| Crystal | Space group | Theory | Onset of direct absorption at 1 per μm [eV] | Calculated onset above band gap [eV] | Onset of direct absorption at 10 per μm [eV] | Direct absorption at 589 nm [per μm] | Efficiency of an ideal solar cell 0.5 μm thick by direct absorption [%] |
|---|---|---|---|---|---|---|---|
| Cs1 Mo2 O8 Tl1 | No. 164 | r²SCAN shifted to the HSE06 gap | 4.86 | 0.12 | 5.23 | 0.00 | 0.0 |
| alpha-metaboric acid (H3B3O6) | - | r²SCAN+rVV10 shifted to the HSE06 gap | 8.70 | 0.46 | 9.95 | 0.00 | 0.0 |
| brownmillerite-type Ca2Fe2O5 | - | r²SCAN+U shifted to the HSE06 gap | 3.58 | 0.32 | 4.40 | 0.00 | 1.1 |
| Ge1 O3 Sr1 | No. 2 | r²SCAN shifted to the HSE06 gap | 5.43 | 0.18 | 6.31 | 0.00 | 0.0 |
| Ag3 C6 Cd1 K1 N6 | No. 149 | r²SCAN shifted to the HSE06 gap | 3.56 | 0.00 | 3.77 | 0.00 | 1.0 |
| AlN | P42/mnm | r²SCAN shifted to the HSE06 gap | 5.33 | 0.13 | 6.22 | 0.00 | 0.0 |
| Ac1 Cu1 La1 O4 | No. 107 | r²SCAN shifted to the HSE06 gap | 3.38 | 0.38 | 3.51 | 0.00 | 1.6 |
| Ca1 Fe1 La1 O4 | No. 20 | r²SCAN+U shifted to the HSE06 gap | 3.76 | 0.23 | 4.63 | 0.00 | 0.5 |
| Br3 Mn1 Rb1 | No. 194 | r²SCAN+U+rVV10 shifted to the HSE06 gap | 4.71 | 0.08 | 4.94 | 0.00 | 0.0 |
| C6H7NO3S | No. 29 | r²SCAN+rVV10 shifted to the HSE06 gap | 5.52 | 0.00 | 5.60 | 0.00 | 0.0 |
| Br7 In3 Pa1 | No. 8 | r²SCAN+rVV10 shifted to the HSE06 gap | 3.81 | 0.93 | 3.96 | 0.00 | 1.8 |
| Cu2 F8 Sr1 | No. 82 | r²SCAN shifted to the HSE06 gap | 3.99 | 0.07 | 4.13 | 0.00 | 0.0 |
| Cu1 Gd3 S7 Si1 | No. 173 | r²SCAN shifted to the HSE06 gap | 2.99 | 0.39 | 3.17 | 0.00 | 4.6 |
| Cs2 F6 K1 Mn1 | No. 139 | r²SCAN+U shifted to the HSE06 gap | 5.97 | 2.39 | 6.96 | 0.00 | 0.3 |
| Ba1 Br1 I2 K1 | No. 63 | r²SCAN+rVV10 shifted to the HSE06 gap | 5.01 | 0.54 | 5.28 | 0.00 | 0.0 |
| Ag1 F6 Si1 | No. 2 | r²SCAN shifted to the HSE06 gap | 3.02 | 0.16 | 3.97 | 0.00 | 2.2 |